Simulation summary

Al(N(CH3)2)2I adsorbed on Al/Cu-terminated η2-CuAl(001) (axes b < c < a) was studied in optB88-vdW//rev-vdW-DF2 (remark: the same calculation in rev-vdW-DF2 missed its lab check on binding energies), where its Gibbs adsorption energy within the harmonic approximation at 200 °C and 10 Pa equals -1.79 eV, its Gibbs adsorption energy within the harmonic approximation at 300 °C and 10 Pa equals -1.46 eV and its Gibbs adsorption energy within the harmonic approximation at 400 °C and 10 Pa equals -1.13 eV.
Within r2SCAN+rVV10//rev-vdW-DF2, SiBrI3 adsorbed on Si-terminated C49-TiSi2(021) (axes a < c < b) (remark: the same calculation in rev-vdW-DF2 missed its lab check on binding energies; some starts fell apart, so it may be short-lived) is found to have a Gibbs adsorption energy within the harmonic approximation at 200 °C and 10 Pa of 0.78 eV, a Gibbs adsorption energy within the harmonic approximation at 300 °C and 10 Pa of 1.05 eV and a Gibbs adsorption energy within the harmonic approximation at 400 °C and 10 Pa of 1.32 eV.
Within rev-vdW-DF2, SiBr3I adsorbed on the (110) facet of Mo5Si3 with Si as the terminating layer (remark: this method missed its lab check on binding energies) is found to have a Gibbs adsorption energy within the harmonic approximation at 200 °C and 10 Pa of 0.54 eV, a Gibbs adsorption energy within the harmonic approximation at 300 °C and 10 Pa of 0.80 eV and a Gibbs adsorption energy within the harmonic approximation at 400 °C and 10 Pa of 1.06 eV.
Within rev-vdW-DF2, Cu(P(CH3)3)(acac) adsorbed on Al/Cu-terminated θ-CuAl2(101) (acac: acetylacetonate) (remark: this method missed its lab check on binding energies; some starts fell apart, so it may be short-lived) is found to have a Gibbs adsorption energy within the harmonic approximation at 200 °C and 10 Pa of -1.20 eV, a Gibbs adsorption energy within the harmonic approximation at 300 °C and 10 Pa of -0.90 eV and a Gibbs adsorption energy within the harmonic approximation at 400 °C and 10 Pa of -0.61 eV.
Al(CH3)F2 adsorbed on RuAl(110) exposing both Al and Ru atoms was studied in r2SCAN+rVV10//rev-vdW-DF2 (remark: the same calculation in rev-vdW-DF2 missed its lab check on binding energies; the slab's lower magnetic state isn't used), where its Gibbs adsorption energy within the harmonic approximation at 200 °C and 10 Pa equals -0.66 eV, its Gibbs adsorption energy within the harmonic approximation at 300 °C and 10 Pa equals -0.39 eV and its Gibbs adsorption energy within the harmonic approximation at 400 °C and 10 Pa equals -0.12 eV.
HMe-amd adsorbed on Al-terminated NiAl(100) (HMe-amd: N,N'-dimethylacetamidine) was studied in r2SCAN+rVV10//rev-vdW-DF2 (remark: the same calculation in rev-vdW-DF2 missed its lab check on binding energies), where its Gibbs adsorption energy within the harmonic approximation at 200 °C and 10 Pa equals -1.87 eV, its Gibbs adsorption energy within the harmonic approximation at 300 °C and 10 Pa equals -1.54 eV and its Gibbs adsorption energy within the harmonic approximation at 400 °C and 10 Pa equals -1.22 eV.
CH2CNH adsorbed on CoSi2(110) exposing both Co and Si atoms was studied in optB88-vdW//rev-vdW-DF2 (remark: the same calculation in rev-vdW-DF2 missed its lab check on binding energies), where its Gibbs adsorption energy within the harmonic approximation at 200 °C and 10 Pa equals -0.98 eV, its Gibbs adsorption energy within the harmonic approximation at 300 °C and 10 Pa equals -0.70 eV and its Gibbs adsorption energy within the harmonic approximation at 400 °C and 10 Pa equals -0.41 eV.
Within optB88-vdW//rev-vdW-DF2, MeCpH adsorbed on Hf/N-terminated HfN(100) (MeCpH: 1-methylcyclopentadiene) (remark: the same calculation in rev-vdW-DF2 missed its lab check on binding energies) is found to have a Gibbs adsorption energy within the harmonic approximation at 200 °C and 10 Pa of -0.52 eV, a Gibbs adsorption energy within the harmonic approximation at 300 °C and 10 Pa of -0.23 eV and a Gibbs adsorption energy within the harmonic approximation at 400 °C and 10 Pa of 0.05 eV.
Within r2SCAN+rVV10//rev-vdW-DF2, HfCp2Cl2 adsorbed on Si-terminated HfSi(210) (axes b < c < a) (remark: the same calculation in rev-vdW-DF2 missed its lab check on binding energies) is found to have a Gibbs adsorption energy within the harmonic approximation at 200 °C and 10 Pa of -0.67 eV, a Gibbs adsorption energy within the harmonic approximation at 300 °C and 10 Pa of -0.38 eV and a Gibbs adsorption energy within the harmonic approximation at 400 °C and 10 Pa of -0.10 eV.
Within RPBE//rev-vdW-DF2, AlF2I adsorbed on Al-terminated Ni2Al3(10-11) (remark: the same calculation in rev-vdW-DF2 missed its lab check on binding energies) is found to have a Gibbs adsorption energy within the harmonic approximation at 200 °C and 10 Pa of -0.70 eV, a Gibbs adsorption energy within the harmonic approximation at 300 °C and 10 Pa of -0.44 eV and a Gibbs adsorption energy within the harmonic approximation at 400 °C and 10 Pa of -0.18 eV.
Within r2SCAN+rVV10//rev-vdW-DF2, cyclo[CH2CH2CH2CH2CHCH] adsorbed on Ir(100) (remark: the same calculation in rev-vdW-DF2 missed its lab check on binding energies) is found to have a Gibbs adsorption energy within the harmonic approximation at 200 °C and 10 Pa of -0.84 eV, a Gibbs adsorption energy within the harmonic approximation at 300 °C and 10 Pa of -0.56 eV and a Gibbs adsorption energy within the harmonic approximation at 400 °C and 10 Pa of -0.29 eV.
Within RPBE//rev-vdW-DF2, adsorbed Rh(hfac)(CO)2 on the Rh(100) slab (hfac: hexafluoroacetylacetonate) (remark: the same calculation in rev-vdW-DF2 missed its lab check on binding energies) is found to have a Gibbs adsorption energy within the harmonic approximation at 200 °C and 10 Pa of 0.12 eV, a Gibbs adsorption energy within the harmonic approximation at 300 °C and 10 Pa of 0.43 eV and a Gibbs adsorption energy within the harmonic approximation at 400 °C and 10 Pa of 0.75 eV.
Within r2SCAN+rVV10//rev-vdW-DF2, Zr(N(CH3)2)3Cp adsorbed on Al-terminated D023-ZrAl3(110) (remark: the same calculation in rev-vdW-DF2 missed its lab check on binding energies) is found to have a Gibbs adsorption energy within the harmonic approximation at 200 °C and 10 Pa of -0.07 eV, a Gibbs adsorption energy within the harmonic approximation at 300 °C and 10 Pa of 0.28 eV and a Gibbs adsorption energy within the harmonic approximation at 400 °C and 10 Pa of 0.63 eV.
Within r2SCAN+rVV10//rev-vdW-DF2, Ni(iPr-amd)2 adsorbed on Ni/Si-terminated NiSi(010) (axes b < a < c) (iPr-amd: N,N'-diisopropylacetamidinate) (remark: the same calculation in rev-vdW-DF2 missed its lab check on binding energies; the surface itself rearranges) is found to have a Gibbs adsorption energy within the harmonic approximation at 200 °C and 10 Pa of -2.34 eV, a Gibbs adsorption energy within the harmonic approximation at 300 °C and 10 Pa of -1.97 eV and a Gibbs adsorption energy within the harmonic approximation at 400 °C and 10 Pa of -1.61 eV.
AlH2(dmap) adsorbed on Ni(111) (dmap: 1-dimethylamino-2-propoxide) was studied in rev-vdW-DF2 (remark: this method missed its lab check on binding energies; some starts fell apart, so it may be short-lived), where its Gibbs adsorption energy within the harmonic approximation at 200 °C and 10 Pa equals -1.03 eV, its Gibbs adsorption energy within the harmonic approximation at 300 °C and 10 Pa equals -0.75 eV and its Gibbs adsorption energy within the harmonic approximation at 400 °C and 10 Pa equals -0.48 eV.
Within rev-vdW-DF2, cyclo[CH(SiI3)CHCHCHCH] adsorbed on a Mo/Si-terminated tetragonal MoSi2(110) slab (remark: this method missed its lab check on binding energies; some starts fell apart, so it may be short-lived) is found to have a Gibbs adsorption energy within the harmonic approximation at 200 °C and 10 Pa of -1.55 eV, a Gibbs adsorption energy within the harmonic approximation at 300 °C and 10 Pa of -1.26 eV and a Gibbs adsorption energy within the harmonic approximation at 400 °C and 10 Pa of -0.97 eV.